{"compound": "C6H8As2", "space_group": "P21/c", "method": "r2SCAN+D3(BJ)", "conduction-band effective mass [mₑ]": 0.43}
{"compound": "SrBaPBr", "space_group": "R3m", "method": "N12", "conduction-band effective mass [mₑ]": 0.51}
{"compound": "Sn2ZnCdRb4", "space_group": "C2/m", "method": "r2SCAN meta-GGA", "conduction-band effective mass [mₑ]": 0.88}
{"compound": "PtF4", "space_group": "I41md", "method": "DFT (PBEsol)", "remark": "doubtful: the cell's symmetry or starting geometry may have kept it from a lower structure", "conduction-band effective mass [mₑ]": 3.91}
{"compound": "C16H11ClO", "space_group": "P1", "system": "+1% biaxial strain parallel to (001), zero out-of-plane strain", "method": "rVV10", "remark": "doubtful", "conduction-band effective mass [mₑ]": 6.46}
{"compound": "C28H24N2O4S4", "space_group": "P-1", "system": "under an applied pressure of 1 GPa", "method": "HSEsol", "conduction-band effective mass [mₑ]": 1.75}
{"compound": "HgBH5", "space_group": "C2/c", "method": "GLLB-SC", "conduction-band effective mass [mₑ]": 0.40}
{"compound": "Zn3Be2S3Te2", "space_group": "R3m", "system": "+5.4% shear deformation between [0001] and [1-100]", "method": "HSE06 hybrid DFT", "conduction-band effective mass [mₑ]": 0.23}
{"compound": "Ga2S2Te", "space_group": "I41md", "system": "uniaxial ε_[100] = +1%, ε_⊥ = 0", "method": "r2SCAN meta-GGA", "remark": "doubtful", "conduction-band effective mass [mₑ]": 0.44}
{"compound": "SnCdO2", "space_group": "Pmm2", "system": "under an applied pressure of 8 GPa", "method": "rVV10", "conduction-band effective mass [mₑ]": 0.29}
{"compound": "ordered Hg0.25Zn0.75S", "space_group": "P3m1", "system": "biaxial ε_∥ = -2%, (0001) plane", "method": "HSE06 hybrid DFT", "conduction-band effective mass [mₑ]": 0.19}
{"compound": "Ba5As2OSe", "space_group": "P4/mmm", "method": "DFT-LDA", "conduction-band effective mass [mₑ]": 0.30}
{"compound": "MgAg2SiO4", "space_group": "I-4", "system": "under an applied pressure of 2 GPa", "method": "optB88-vdW", "conduction-band effective mass [mₑ]": 0.38}
{"compound": "SO2", "space_group": "Aea2", "system": "uniaxial [010] strain of +2%", "method": "GLLB-SC", "conduction-band effective mass [mₑ]": 3.37}
{"compound": "NaPbTiBiO6", "space_group": "F-43m", "method": "r2SCAN meta-GGA", "conduction-band effective mass [mₑ]": 0.35}
{"compound": "KTaO3", "space_group": "Cmmm", "method": "HSE06 hybrid DFT", "conduction-band effective mass [mₑ]": 0.47, "measured": "KTaO3 (perovskite, Pm-3m): electron mass = 0.8 m_e (density-of-states, Seebeck coefficient)"}
{"compound": "Sr5N2Se2", "space_group": "C2/m", "system": "under an applied pressure of 8 GPa", "method": "r2SCAN meta-GGA", "remark": "doubtful", "conduction-band effective mass [mₑ]": 0.30}
{"compound": "Sb2Si3S9", "space_group": "P63/m", "system": "biaxial ε_∥ = -2%, (0001) plane", "method": "r2SCAN+D3(BJ)", "conduction-band effective mass [mₑ]": 0.69}
{"compound": "H2Ca2O3", "space_group": "P-3m1", "system": "+1.6% uniaxial strain along [11-20]", "method": "DFT-LDA", "conduction-band effective mass [mₑ]": 0.49}
{"compound": "PbRb2S2", "space_group": "Ibam", "method": "HSE06 hybrid DFT", "conduction-band effective mass [mₑ]": 1.01}
{"compound": "C20H10N2", "space_group": "P-1", "system": "under an applied pressure of 1.5 GPa", "method": "DFT-LDA", "conduction-band effective mass [mₑ]": 2.38}
{"compound": "Li2Al2Se3Te", "space_group": "Pm", "method": "r2SCAN+D3(BJ)", "conduction-band effective mass [mₑ]": 0.77}
{"compound": "Pb2AcNaS4", "space_group": "Cmme", "method": "r2SCAN meta-GGA", "remark": "doubtful", "conduction-band effective mass [mₑ]": 0.25}
{"compound": "TiFeBiSrO6", "space_group": "R3", "method": "DFT (PBEsol)", "remark": "not the ground state; doubtful", "conduction-band effective mass [mₑ]": 2.78}
{"compound": "InHg2LiSe2S2", "space_group": "P-4", "system": "biaxial ε_∥ = -1%, (001) plane", "method": "DFT (PBEsol)", "conduction-band effective mass [mₑ]": 0.10}
{"compound": "CdCs2Te2", "space_group": "Ibam", "method": "DFT (PBEsol)", "conduction-band effective mass [mₑ]": 0.23}
{"compound": "Li2MnSnSe4", "space_group": "I-4", "system": "+3% biaxial strain in the (110) plane, other dimensions held", "method": "DFT (PBEsol)", "conduction-band effective mass [mₑ]": 0.84}
{"compound": "C9H9ClO3", "space_group": "P21", "system": "under an applied pressure of 0.5 GPa", "method": "rVV10", "remark": "doubtful", "conduction-band effective mass [mₑ]": 6.01}
{"compound": "IrTeF", "space_group": "P3m1", "method": "rev-vdW-DF2", "conduction-band effective mass [mₑ]": 1.18}
{"compound": "Pb2GeS3", "space_group": "Amm2", "method": "DFT (PBEsol)", "conduction-band effective mass [mₑ]": 0.20}
{"compound": "TaLaO4", "space_group": "I41/amd", "method": "DFT (PBEsol)", "conduction-band effective mass [mₑ]": 0.68}
{"compound": "hexagonal diamond Si", "space_group": "P63/mmc", "method": "mBJ", "conduction-band effective mass [mₑ]": 0.30, "measured": "Si (phase not stated): electron mass = 0.19 m_e (lowest value of the anisotropic mass)"}